Calculated properties

When the aqueous reaction of NH3 with B(OH)2-OSi(OH)3 (a model cluster for borosilicate glass) that breaks the B–O bond (associative pathway, 3 additional explicit waters, etchant concentration 1 mol/L) is calculated with ωB97M-V/SMD//B3LYP-D4 (remark: this method missed its lab check), the Gibbs energy change ΔG for forming the prereaction complex from the separated reactants at 25 °C is 23.0 kJ/mol, the relative Gibbs energy of TS1 (B-N formation, 25 °C, separated reactants taken as zero) is 38.0 kJ/mol, the ΔG of the first intermediate (adduct) vs. separated reactants at 25 °C is 6.6 kJ/mol, the Gibbs free energy change from the isolated reactants to the second transition state (involving 3 H transfers) at 25 °C is 86.8 kJ/mol, the second-intermediate free energy referenced to the free reactants (adduct, 25 °C) is 82.8 kJ/mol and the ΔG(TS3, B–O cleavage) vs. separated reactants at 25 °C is 97.3 kJ/mol.

We ran B2GP-PLYP-D3(BJ)//ωB97X-D3(BJ) on gaseous SiMe2(OEt)2 (name: diethoxydimethylsilane) (remark: not checked against measurements) and found that its vertical ionization energy is 10.10 eV and its first adiabatic ionization energy is 9.09 eV.

When the gas-phase reaction Ga(mmp) → Ga + mmp (mmp: 1-methoxy-2-methyl-2-propoxo) is calculated with a collision-limit estimate on CCSD(T)//PBE0-D3(BJ) (remark: not checked against measurements), the common logarithm of an upper bound on the high-pressure-limit rate constant in s⁻¹ at 200 °C is -30.9, the common logarithm of an upper bound on the high-pressure-limit rate constant in s⁻¹ at 300 °C is -22.5 and the common logarithm of an upper bound on the high-pressure-limit rate constant in s⁻¹ at 400 °C is -16.6.

When the surface step Al(C2H5)2* + RhCl(CO)2* → Al(C2H5)2Cl* + Rh(CO)2* on the Al/Rh-terminated (110) face of RhAl is calculated with RPBE//rev-vdW-DF2, the transition-state energy relative to the separately adsorbed reactants is 0.02 eV.

We ran rev-vdW-DF2 on r2SCAN+rVV10 geometries on one W atom on free-standing monolayer 1H-WS2 with one W vacancy (remark: the same calculation in r2SCAN+rVV10 missed its lab check) and found that its adsorption energy at the most stable site, relative to the isolated atom (positive = bound) is 15.32 eV and its energy relative to an adatom on the pristine sheet at its deepest site is -13.69 eV.

We ran ωB97M-V/C-PCM//B3LYP-D4 on water-induced Ge–Ge bond scission in the Ge(GeH3)F2-GeH3 cluster model of germanium in aqueous solution (3 additional explicit water molecules, pure water, direct pathway without an adduct) (remark: this method missed its lab check; in ωB97M-V/SMD it lies below a neighboring minimum, so is no barrier from that side) and found that its relative Gibbs energy of TS2 (hydrogen transfer, 25 °C, separated reactants as zero) is 142.4 kJ/mol.

We ran transition-state theory on optB88-vdW//r2SCAN+rVV10 on tetrakis(dimethylamido)hafnium adsorbed on a full inhibitor layer of dichlorodimethylsilane (bound by SiMe2Cl2 + H* → SiC2H6Cl* + HCl; 2.6 per nm²) on amorphous Si3N4 surface with 4.3 NH2 nm⁻² and 4.3 NH nm⁻² (in-plane cell area 1.16 nm²) (remark: not checked against measurements; one patch of a glass that a learned potential made; the slab has a lower form; with estimated vibrations) and found that its E_a(molecular desorption, 250 °C) in the Arrhenius rate law is 0.91 eV, its 150 °C rate constant for desorption as the intact molecule, as log10(k/s⁻¹) is 8.2, its 250 °C rate constant for desorption as the intact molecule, as log10(k/s⁻¹) is 10.3 and its 350 °C rate constant for desorption as the intact molecule, as log10(k/s⁻¹) is 11.7.

We ran HISS on a Si dangling bond (backed by one Ge, one O and one Si) near the interface of HfO2/SiO2 on Si0.75Ge0.25(001) strained to Si (0.6 Å into the Si0.75Ge0.25 from interface 1, the upper (001) face of Si0.75Ge0.25 against SiO2, total charge 0, reaction: among the atoms of Si-Cl + H2O, a step that breaks Si-Cl and O-H and forms Si-O, Hf-Cl and O-H) (remark: one path at one site in one model; a more direct path may be much lower; not checked against measurements) and found that its TS energy vs. isolated neutral passivated site + H2O(g) is 2.24 eV.

We ran ωB97M(2)//PBE0-D3(BJ) on the gas-phase reaction ZrCp2Cl2 → ZrCpCl2 + Cp (remark: not checked against measurements) and found that its ΔH_r(T = 298 K) is 384.2 kJ/mol.

When a Zn atom (with a share of the trapped electrons; neighbours O at 1.95 and 2.11 Å; H at 2.01 Å; nearest metal Ga at 2.39 Å; 1.44 Å from the defect) at an O vacancy holding one H (charge -1; as H on metal; the missing O was bonded to 1 Ga and 3 Zn; nearest metals Zn at 1.4 Å, Zn at 1.9 Å, Zn at 2.0 Å, Ga at 2.3 Å and Zn at 3.3 Å) in a-Ga-Zn-O (cation ratio Ga:Zn = 1:5) is calculated with LAK ΔSCF on r2SCAN geometries (remark: not checked against measurements; a learned potential made the glass; it may ionize in a larger cell; metals trap two of the electrons, and in HSE06 such forms are almost never as stable as charge +1; without the cell's charged background, about 0.2 eV higher per unit of positive charge), the E_B(Zn 2p) − ⟨E_B(Zn 2p, defect-free film)⟩ is 0.15 eV.

When near-interfacial oxygen vacancy in the Al2O3/Al0.25Ga0.75N(0001) system (Al0.25Ga0.75N(000-1)/a-Al2O3, N face, interface 2, 1.7 Å into a-Al2O3, site coordinated by 3 Al, Fermi energy at the Al0.25Ga0.75N valence-band edge, vs. O2 molecules) is calculated with HISS (remark: one site in one model; not checked against measurements), the defect formation energy E_f for q = +1 is 4.05 eV.

We ran PBE0-D3(BJ)//ωB97X-D3(BJ) on gas-phase dissociative attachment (e + HfCl3(OH) → OH⁻ + HfCl3) (remark: not checked against measurements) and found that its 0 K thermochemical threshold energy is 4.05 eV.

We ran B2GP-PLYP-D3(BJ)//ωB97X-D3(BJ) on the gas-phase dissociative electron attachment e⁻ + Rh(MeCp) → Rh⁻ + MeCp (remark: not checked against measurements; an atom's spin-orbit lowering may be too small) and found that its 0 K thermochemical threshold energy is 2.18 eV.

We ran r2SCAN+rVV10 on NH3 adsorbed on fluorinated MgO(111), with 13.1 bridging F per nm² (molecular adsorbate, areal density 1.09 nm⁻²) (remark: not checked against measurements) and found that its adsorption energy, negative when adsorption is favourable is -0.15 eV.

We ran scalar-relativistic r2SCAN on the isolated neutral Cd–Ir diatomic system (state: lowest found, energy reference: free atoms) (remark: not checked against measurements) and found that its interaction potential at an internuclear distance of 0.9 Å is 449.7 eV and its interaction potential at an internuclear distance of 1 Å is 281.7 eV.

When the reaction Hf(OtBu)4 → Hf(OtBu)3* + OtBu* (Hf(OtBu)4 = tetrakis(tert-butoxo)hafnium) at a full inhibitor layer of (dimethylamino)trimethylsilane (bound by SiMe3(NMe2) → SiC5H14N* + ½ H2; 1.9 per nm²), less one molecule per cell, on clean Ru(0001) (supercell area 1.57 nm², p_gas = 10 Pa) is calculated with transition-state theory on r2SCAN+rVV10 (remark: not checked against measurements; an unconfirmed saddle; with estimated vibrations), the log10 of the attempt frequency for reaction from the adsorbed state in s⁻¹ at 250 °C is 11.8 and the lg(k/s⁻¹) for the reaction starting from the adsorbed state, 250 °C is 1.3.

When the 180° domain wall on (110) in tetragonal BaTiO3 (with a and b clamped to SrTiO3) is calculated with PBEsol (remark: the same calculation in r2SCAN+rVV10 missed its lab check), the width 2ξ of the hyperbolic-tangent domain wall profile is 3.1 Å.

We ran ωB97X-D3(BJ) on the transition state of the gas-phase protolysis Zn(C2H5)2 + HCl → Zn(C2H5)Cl + C2H6 (singlet path) and found that its absolute frequency of the imaginary mode is 958 cm^-1 and its sum of Hirshfeld charges on the atoms of the first reactant is 0.16 e.

When an Ag-vacancy complex in bcc W (at the energy minimum of the migration path) is calculated with PBEsol (remark: this method missed its lab check), the P_min, lowest principal value of the elastic dipole tensor P_ij (P > 0 for expansion) is -13.8 eV, the second-largest principal component of the elastic dipole tensor (positive if the defect expands the lattice) is -8.7 eV and the maximum eigenvalue of the elastic dipole tensor P_ij (positive = expansive) is -8.7 eV.

We ran r2SCAN on a free-standing 0.78 nm diameter [111] nanowire of Al3Sc (space group Pm-3m) (20 atoms per repeat, as Al15Sc5, 300 K, current along the wire, by projection on atomic spheres) (remark: magnetic here, unlike the bulk, perhaps spuriously; another spin state competes) and found that its proportion of the total ballistic conductance G_bal on atoms with reduced coordination is 95.0 %.

When a Ge vacancy near the interface of pseudomorphic Si0.75Ge0.25 on Si(001) (2.1 Å into the Si0.75Ge0.25 from interface 1, at a site bonded to 4 Si) is calculated with HSE06 (remark: one site in one model; this method missed its lab check), the isotropic hyperfine coupling constant A_iso of the 29Si nucleus with the most spin density, charge state -1 is -295.4 MHz.

We ran rev-vdW-DF2 on the formation of CH3CCHCCH2* and O* from adsorbed CH3CCHC(CH2)O on (010)-oriented ScSi with Sc/Si surface termination (Miller indices for c < a < b) and found that its C-O bond length in the transition state (breaking bond) is 1.71 Å, its magnitude of the TS imaginary frequency with the slab atoms held fixed is 333 cm^-1, its Q_ads^TS (Bader, net) is -2.56 e and its zero-point vibrational energy correction to the forward reaction barrier is -0.08 eV.

When a free-standing (110) film of 6 cation layers cut from tetragonal (P42/nmc) HfO2 (indexed on a 3.6 × 3.6 × 5.2 Å cell, with 3 H2O taken up on each face per 26 Å² cell) is calculated with one-shot HSE06 on r2SCAN+rVV10 orbitals and geometries (remark: this method missed its lab check; some molecules are loosely bound and turn easily; sensitive to the arrangement of H; the k-mesh can miss a band edge), the ionisation energy from the bulk band edge (mean of both faces) is 6.78 eV.

We ran binary-encounter-Bethe (BEB) theory on Hartree-Fock orbitals with an ωB97M-V threshold on gaseous BEt3 (name: triethylborane) (remark: not checked against measurements) and found that its total electron-impact ionization cross section at 100 eV is 18.3 Å², its total electron-impact ionization cross section at 200 eV is 14.4 Å², its total electron-impact ionization cross section at 500 eV is 8.35 Å² and its total electron-impact ionization cross section at 1000 eV is 5.04 Å².